{"compound": "InCoZrMg", "space_group": "No. 216", "method": "r2SCAN+rVV10", "average electron effective mass [m_0]": 1.33}
{"compound": "LaK2SbTe3S", "space_group": "No. 6", "method": "AM05", "remark": "doubtful", "average electron effective mass [m_0]": 0.24}
{"compound": "BiAg2KCl6", "space_group": "No. 148", "method": "WC", "average electron effective mass [m_0]": 0.96}
{"compound": "Rn", "space_group": "No. 194", "method": "r2SCAN+D3(BJ)", "average electron effective mass [m_0]": 0.32}
{"compound": "C26H16O2", "space_group": "P21/c", "method": "r2SCAN+D3(BJ)", "average electron effective mass [m_0]": 1.36}
{"compound": "Al2LuMg3N3O3", "space_group": "No. 12", "method": "DFT-PBEsol", "average electron effective mass [m_0]": 0.27}
{"compound": "Bi2WO6", "space_group": "Aea2", "system": "+2% biaxial strain in the (100) plane", "method": "DFT-PBEsol", "remark": "doubtful", "average electron effective mass [m_0]": 1.26}
{"compound": "Ag2CsRbTe2", "space_group": "No. 164", "method": "TASK", "average electron effective mass [m_0]": 0.15}
{"compound": "ordered GaSe0.5S0.5", "space_group": "No. 10", "system": "+1% [010] uniaxial strain", "method": "DFT-PBEsol", "average electron effective mass [m_0]": 0.35}
{"compound": "Yb4As2O", "space_group": "No. 139", "method": "vdW-DF2", "average electron effective mass [m_0]": 0.24}
{"compound": "Rb2SBr4", "space_group": "No. 139", "system": "shear strain of +1.5% between the [100] and [001] directions", "method": "DFT-r2SCAN", "remark": "doubtful", "average electron effective mass [m_0]": 0.72}
{"compound": "AlKSeTe", "space_group": "No. 4", "method": "DFT (LDA)", "average electron effective mass [m_0]": 0.24}
{"compound": "NbTlO4", "space_group": "No. 13", "method": "revTPSS", "average electron effective mass [m_0]": 0.85}
{"compound": "C14H12F12I2N2", "space_group": "No. 2", "method": "DFT-r2SCAN", "remark": "doubtful", "average electron effective mass [m_0]": 6.33}
{"compound": "C20Br14N4", "space_group": "No. 2", "system": "at 3 gigapascals", "method": "DFT-r2SCAN", "average electron effective mass [m_0]": 1.60}
{"compound": "ordered Hg0.25Zn0.75S", "space_group": "No. 156", "system": "(0001)-plane biaxial strain: +2%", "method": "MN12-SX", "average electron effective mass [m_0]": 0.17}